PET-OMat-S+D3(BJ) (machine-learned potential) run on ordered Sc0.375In0.25Al0.375N [P2/m], neutral N_{i}, 32-atom supercell, elemental reference states finished: formation energy = 3.3 eV
PET-OMat-S (machine-learned potential) run on Al7CuY2 [P4mm], neutral Al_{Y} (next to 16 Al), 30-atom supercell, elemental reference states finished: formation energy = 2.9 eV
r2SCAN run on Al3In4AsSb6 [Cm], neutral V_{In} (site 2 of 4), 42-atom supercell, elemental reference states (remark: doubtful: it includes the strain energy of another functional's geometry) finished: formation energy = 2.5 eV
PBEsol run on Ru2La3 [R-3c], neutral H_{i}, in the lanthanum-rich limit, using a cell of 30 atoms finished: formation energy = -0.6 eV
HSE06 run on Co7Zr4Ge3Si3 [R3m], neutral V_{Zr} (13-fold site), 34-atom supercell, elemental reference states (remark: doubtful: it includes the strain energy of another functional's geometry) finished: formation energy = 3.9 eV
BEEF-vdW run on GaPtV [I4mm], neutral Vac_{Pt}, 27-atom supercell, elemental reference states (remark: doubtful: it includes the strain energy of another functional's geometry) finished: formation energy = 1.7 eV
r2SCAN run on LuH2O2Cl [P21/m], neutral Cl vacancy, 24-atom cell, from the pure elements finished: formation energy = 4.7 eV
rev-vdW-DF2 run on Ba2Pd4SnSb3 [P-4m2], neutral Sb vacancy (4-fold site), 30-atom cell, from the pure elements (remark: doubtful: it includes the strain energy of another functional's geometry) finished: formation energy = 1.6 eV
r2SCAN run on YSc2Ga3N6 [C2/m], neutral Ga vacancy (site 1 of 2), 36-atom cell, from the pure elements finished: formation energy = 5.9 eV
LDA run on YC2 [C2/m], neutral C vacancy (next to 1 C), 24-atom cell, Y-rich (remark: doubtful: it includes the strain energy of another functional's geometry) finished: formation energy = 0.7 eV
PBEsol run on VCo7 [Fm-3m], neutral V-on-Co antisite (next to 12 Co), 32-atom cell, Co-rich (remark: doubtful) finished: formation energy = -1.0 eV
r2SCAN+D3(BJ) run on BiPtCa4O [I4mm], neutral Ca_{Bi}, 35-atom supercell, elemental reference states (remark: doubtful: it includes the strain energy of another functional's geometry) finished: formation energy = 4.7 eV